{"formula": "SnSiC4N8", "sg": "P-43m", "xc": "LDA", "remark": "doubtful: it includes the strain energy of another functional's geometry", "mixing enthalpy with respect to Pn-3m SiC2N4 and Pn-3m SnC2N4 [meV per atom]": 0.291}